First-principles data

clean (-111)-oriented monoclinic HfO2 surface, Cl atom (bonded to B, and to Hf of the surface; one of 2 alike) of intact adsorbed BCl3, surface coverage 0.76 nm⁻² / r²SCAN+rVV10 / bond length Cl-B: 2.02 Å / bond length Cl-Hf (to the surface): 2.71 Å / height above the adsorbate-free surface's top heavy atom: 1.2 Å
reaction Ir(EtCp)(CO)2* + H* → Ir(CO)2* + EtCpH* on Ir(111), EtCpH: 1-ethylcyclopentadiene / rev-vdW-DF2 (remark: this method missed its lab check; the saddle is only one stage's, and another may be higher; DFT didn't follow the whole path) / activation barrier from the separately adsorbed reactants: 1.47 eV